{"formula": "monoclinic Ca2Ge3O8", "sg": "C2/m", "xc": "r2SCAN+D3(BJ)-ATM", "remark": "doubtful", "hole eff. mass (directional harmonic avg.) [m₀]": 2.462}
{"formula": "NiAs-type MgTe", "sg": "P63/mmc", "case": "V substituting for Mg, 1 in 36", "xc": "r2SCAN+D3(BJ)-ATM", "M_tot per cell [μB]": 3, "maximum local spin moment [μB]": 2.773}
{"formula": "tetragonal FeGeK2Te4", "sg": "I-42m", "case": "Ag-on-Fe substitution, substituted fraction x = 1/4", "xc": "HSE06", "M_tot per cell [μB]": 13, "maximum local spin moment [μB]": 3.873}
{"formula": "tetragonal MgS2Zn", "sg": "I-42d", "xc": "HISS", "theoretical Eg^dir [eV]": 4.489}
{"formula": "rhombohedral S8Sc5Y3", "sg": "R-3m", "xc": "AM05", "N(E) within ~0.4 eV of EF [states/eV per atom]": 0.517}
{"formula": "SrZrPt2", "sg": "P4/mmm", "case": "(110) surface, 4.8 Å film", "xc": "rMS-RPBEl", "N(E) within ~0.2 eV of EF [states/eV per atom]": 0.679}
{"formula": "monoclinic AgAu6Sn5", "sg": "Pm", "xc": "LDA", "N(E) within ~0.4 eV of EF [states/eV per atom]": 0.377}
{"formula": "monoclinic Mg2N4TiZr", "sg": "P2/m", "case": "Sc-on-Zr substitution, substituted fraction x = 1/4", "xc": "r²SCAN", "lattice parameter a [Å]": 5.357, "cell parameter along the b axis [Å]": 3.111, "unit cell dimension c [Å]": 5.387, "average distance from the impurity site to the 6 nearest atoms [Å]": 2.189, "change in average atomic volume [%]": -0.599}
{"formula": "Y4AlS3", "sg": "Cmmm", "case": "Ga substituting for Al, 1 in 4", "xc": "PBEsol", "energy of substitution [eV]": -1.01}
{"formula": "tetragonal Nb5Se4", "sg": "I4/m", "case": "Bi-on-Nb substitution (7-fold site), substituted fraction x = 1/15", "xc": "HSE06", "energy of substitution [eV]": 4.07}
{"formula": "zirconium disulfide", "case": "vanadium-on-Zr substitution in a sheet, 6.25% V-doped", "xc": "PBEsol", "M_tot per cell [μB]": 1, "maximum local spin moment [μB]": 0.859}
{"formula": "triclinic barium bismuthate", "sg": "P-1", "case": "Te-on-Bi substitution (site 2 of 2), substituted fraction x = 1/6", "xc": "PBEsol", "N(E) within ~0.4 eV of EF [states/eV per atom]": 0.100}
{"formula": "tetragonal Cu2NiRh", "sg": "I-4m2", "xc": "HSE06", "theoretical electronic band gap [eV]": 0.00}
{"formula": "hexagonal Al2C2Ta", "sg": "P63/mmc", "case": "neutral B interstitial defect, supercell of 40 atoms", "xc": "r²SCAN", "remark": "doubtful: the average over energy may be far from the value at the Fermi level itself, and can even change the other way", "N(E) within ~0.4 eV of EF [states/eV per atom]": 0.215}
{"formula": "(0 0 1)-oriented tetragonal Cu8Ni surface", "sg": "I4/mmm", "case": "slab thickness = 5.3 Å", "xc": "N12", "remark": "doubtful: it includes the strain energy of another functional's geometry", "surface energy [J m⁻²]": 1.67}
{"formula": "HgO", "sg": "P3221", "case": "P substituting for O, 1 in 12", "xc": "r2SCAN+D3(BJ)", "lattice parameter a [Å]": 3.618, "unit cell dimension c [Å]": 8.797, "average distance from the impurity site to the 2 nearest atoms [Å]": 2.339, "change in average atomic volume [%]": 3.919}